DFT results

Calculations on hexagonal Ni2PTe2 in No. 194 with r2SCAN+rVV10 yield a density of states within about 0.4 eV of the Fermi energy of 0.513 states/eV per atom.

Calculations on cubic UNi4In in No. 216 with DFT (LDA) yield a density of states within about 0.4 eV of the Fermi energy of 1.827 states/eV per atom.

Calculations on Ni substituting for Pt in BaPtP2 in P2/m (1 in 8) with DFT (PBEsol) yield a density of states within about 0.4 eV of the Fermi energy of 0.151 states/eV per atom.

Calculations on Sc6GeTe3S2 in C2 with HISS yield a density of states within about 0.4 eV of the Fermi energy of 0.369 states/eV per atom and a ΔE_mix vs. C2/m Sc6GeS5 and C2/m Sc6GeTe5 of 56.76 meV/atom.

With HISS, we obtain for Ag_Ga⁰ (9-fold site) in rhombohedral Ag6InGa8 in No. 148 (calculated in a cell of 30 atoms) (remark: doubtful) a density of states within about 0.4 eV of the Fermi energy of 0.233 states/eV per atom.

With vdW-DF3-opt2, we obtain for Sb_Se in a sheet of Nb2WS4Se2 (substitution level 1/8) a density of states within about 0.4 eV of the Fermi energy of 0.533 states/eV per atom.

With PBEsol+SOC, we obtain for cubic Be15FeCu16 in No. 225 a density of states within about 0.4 eV of the Fermi energy of 0.323 states/eV per atom, a largest local spin magnetic moment μ_spin of 2.074 μ_B and a magnitude of the largest atomic orbital magnetic moment of 0.080 μ_B.

With HISS, we obtain for Na_Ba in cubic perovskite BaMoO3 (25% Na doping) a density of states within about 0.4 eV of the Fermi energy of 0.266 states/eV per atom.

With rev-vdW-DF2, we obtain for monoclinic PdNi2Se2 in No. 12 a density of states within about 0.4 eV of the Fermi energy of 0.767 states/eV per atom.

Calculations on monoclinic InB4P5 in No. 8 with SG4 yield a density of states within about 0.4 eV of the Fermi energy of 0.089 states/eV per atom.

Calculations on trigonal Ti3NbZn8 in No. 156 with DFT (PBEsol) yield a density of states within about 0.4 eV of the Fermi energy of 0.791 states/eV per atom, a spin polarisation of the electronic states near the Fermi level of -11.66 % and a largest local spin magnetic moment μ_spin of 1.031 μ_B.

With DFT (PBEsol), we obtain for ThSi2-type yttrium disilicide a density of states within about 0.4 eV of the Fermi energy of 0.429 states/eV per atom.

With DFT (PBEsol), we obtain for a neutral Ag vacancy in NiAgCu5 in I4mm (35-atom cell) a density of states within about 0.4 eV of the Fermi energy of 0.589 states/eV per atom.

With DFT (LDA), we obtain for Cu_In⁰ in tetragonal Cu2InO4 in No. 88 (calculated in a cell of 28 atoms) a density of states within about 0.4 eV of the Fermi energy of 0.454 states/eV per atom, a spin polarisation of the electronic states near the Fermi level of -0.75 %, a total spin moment ms of the cell of 0.161 μ_B and a largest local spin magnetic moment μ_spin of 0.102 μ_B.

Calculations on hexagonal Hf3Zr3AlBi2 in No. 189 with BEEF-vdW yield a density of states within about 0.4 eV of the Fermi energy of 0.456 states/eV per atom.

With DFT (PBEsol), we obtain for Rb_Ba in hexagonal BaTiBi3 in No. 194 (substitution level 1/6) a density of states within about 0.4 eV of the Fermi energy of 0.653 states/eV per atom.

Calculations on tetragonal MnNi2 in No. 141 with DFT (r2SCAN) yield a density of states within about 0.4 eV of the Fermi energy of 0.656 states/eV per atom, a spin polarisation of the electronic states near the Fermi level of -11.90 % and a largest local spin magnetic moment μ_spin of 3.574 μ_B.

Calculations on Si_Ga (site 3 of 3) in orthorhombic La2IrPt3Ga4 in No. 21 (substitution level 1/12) with DFT (PBEsol) yield a density of states within about 0.4 eV of the Fermi energy of 0.556 states/eV per atom.

With rev-vdW-DF2, we obtain for Ge_C (site 3 of 5) in trigonal Nb2Si3C5 in No. 156 (substitution level 1/20) a density of states within about 0.4 eV of the Fermi energy of 0.337 states/eV per atom.

With vdW-DF-cx, we obtain for trigonal NaBa3Ta2O9 in No. 164 a density of states within about 0.4 eV of the Fermi energy of 0.629 states/eV per atom.

With HSEsol, we obtain for Ga substituting for Sn (site 1 of 3) in AuSn4Sb3 in Pmn21 (1 in 16) a density of states within about 0.4 eV of the Fermi energy of 0.171 states/eV per atom.

Calculations on Sb_Te in monoclinic Mo2ReS5Te in No. 8 (substitution level 1/4) with HSE06+D3(BJ) yield a density of states within about 0.4 eV of the Fermi energy of 0.150 states/eV per atom.

Calculations on Ti2AlC in R3m with DFT (PBEsol) yield a density of states within about 0.4 eV of the Fermi energy of 0.435 states/eV per atom.

With r2SCAN+D3(BJ), we obtain for orthorhombic Ti2TaSi6 in No. 21 a density of states within about 0.4 eV of the Fermi energy of 0.282 states/eV per atom.

With TASK, we obtain for orthorhombic Y2Cu3Si in No. 69 a density of states within about 0.4 eV of the Fermi energy of 0.509 states/eV per atom.

Calculations on HfRh6Sb in P4/mmm with DFT (r2SCAN) yield a density of states within about 0.4 eV of the Fermi energy of 0.676 states/eV per atom.

With DFT (PBEsol), we obtain for In_i⁰ in tetragonal Ag9In2Bi in No. 123 (calculated in a cell of 24 atoms) a density of states within about 0.4 eV of the Fermi energy of 0.268 states/eV per atom.

Calculations on Ta_Zr in tetragonal Zr2Pd9Zn in No. 123 (substitution level 1/4) with mBEEF yield a density of states within about 0.4 eV of the Fermi energy of 0.434 states/eV per atom.

With DFT (r2SCAN), we obtain for rhombohedral MgScPd4Sn2 in No. 166 a density of states within about 0.4 eV of the Fermi energy of 0.403 states/eV per atom.

Calculations on V_Au⁰ (site 5 of 5) in tetragonal MgAu14Al in No. 123 (calculated in a cell of 32 atoms) with r2SCAN+SOC yield a density of states within about 0.4 eV of the Fermi energy of 0.315 states/eV per atom.

Calculations on Hf substituting for Zr (next to 3 Si and 4 Zn) in Zr2ZnSi in C2 (1 in 14) with HSEsol yield a density of states within about 0.4 eV of the Fermi energy of 0.461 states/eV per atom.

Calculations on In_Rh⁰ in cubic YRhPdIn in No. 216 (calculated in a cell of 32 atoms) with HISS yield a density of states within about 0.4 eV of the Fermi energy of 0.427 states/eV per atom.